1. Cl₂Li (No. 2): r2SCAN+rVV10 mean Bader basin volume (Li) 3.6 Å³, mean Bader basin volume (Cl) 29.3 Å³
2. Ga₃Mg₂Ni₄ (No. 64): DFT-r2SCAN mean Bader basin volume (Mg) 6.0 Å³, mean Bader basin volume (Ni) 16.4 Å³, mean Bader basin volume (Ga) 15.7 Å³
3. Ge₄Rh₇Y₃ (No. 12): DFT-r2SCAN mean Bader basin volume (Y) 14.1 Å³, mean Bader basin volume (Rh) 18.7 Å³, mean Bader basin volume (Ge) 15.5 Å³
4. CoMg₂Zn (No. 44): DFT-r2SCAN mean Bader basin volume (Mg) 6.3 Å³, mean Bader basin volume (Co) 26.5 Å³, mean Bader basin volume (Zn) 24.9 Å³